Calculated properties

Task: estimate the optB86b-vdW result for AlPS4 (P222).
Answer: density 2.07 g/cm³ and energy above competing phases 26 meV/atom

Q: What does r2SCAN give for Bi2ReZr3Hf3 (Amm2)?
A: The density is 11.54 g/cm³, the energy above competing phases is 39 meV/atom, the cohesive energy is 5.68 eV/atom and the states at Fermi level is 0.60 per eV per atom.

Q: What does r2SCAN+rVV10 give for Na3PO2S2 (Cmc21)?
A: The density is 2.27 g/cm³, the energy above competing phases is 41 meV/atom and the cohesive energy is 4.06 eV/atom.

Q: What does r2SCAN give for ScSr2HO3 (I4mm)?
A: The density is 4.26 g/cm³, the energy above competing phases is 10 meV/atom and the cohesive energy is 5.45 eV/atom.

Task: estimate the rev-vdW-DF2 result for CsBrF (I4/mmm).
Answer: density 4.22 g/cm³ and energy above competing phases -22 meV/atom

Task: estimate the r2SCAN+rVV10 result for NbO2I (P21/m).
Answer: density 5.41 g/cm³, energy above competing phases -20 meV/atom and cohesive energy 5.71 eV/atom

Task: estimate the r2SCAN result for NaCa4B3O9 (P1).
Answer: density 3.02 g/cm³, energy above competing phases 24 meV/atom and cohesive energy 6.14 eV/atom
When NaCa4B3O9 (Ama2) is measured, the density is 3.056 g/cm³ (polycrystal, X-ray density, powder X-ray diffraction).

Task: estimate the r2SCAN result for Li2O2 (R-3).
Answer: density 1.76 g/cm³ and cohesive energy 3.62 eV/atom
As measured, Li2O2 (P63/mmc) has a density of 2.31 g/cm³.

Q: What does r2SCAN+rVV10 give for Tl4Sr5I2 (I4/mmm)?
A: The density is 6.63 g/cm³, the energy above competing phases is 47 meV/atom, the cohesive energy is 2.87 eV/atom and the states at Fermi level is 0.28 per eV per atom.

Task: estimate the r2SCAN+rVV10 result for NbNaN2 (R-3m).
Answer: density 5.06 g/cm³ and cohesive energy 5.41 eV/atom

Q: What does r2SCAN+rVV10 give for HgPb2O2F2 (C2/m)?
A: The density is 8.83 g/cm³, the energy above competing phases is 40 meV/atom and the cohesive energy is 3.62 eV/atom.

Task: estimate the r2SCAN+rVV10 result for ZrHg3Te2Br6 (P-3m1).
Answer: density 5.91 g/cm³, energy above competing phases 10 meV/atom and cohesive energy 2.75 eV/atom

Q: What does r2SCAN+rVV10 give for NaHCl2 (R-3m)?
A: The density is 1.78 g/cm³ and the cohesive energy is 2.88 eV/atom.

Q: What does r2SCAN+rVV10 give for vacancy-ordered double perovskite PtCs2Cl6?
A: The density is 4.30 g/cm³, the energy above competing phases is -194 meV/atom and the cohesive energy is 3.32 eV/atom.
Measurements on PtCs2Cl6 (Fm-3m) find a density of 4.197 g/cm³.

Q: What does r2SCAN give for SrAuSi3 (I4mm)?
A: The density is 6.31 g/cm³, the energy above competing phases is 77 meV/atom, the cohesive energy is 4.22 eV/atom and the states at Fermi level is 0.24 per eV per atom.

Task: estimate the PBEsol result for BeLiSi (P4/nmm).
Answer: density 1.84 g/cm³ and states at Fermi level 0.25 per eV per atom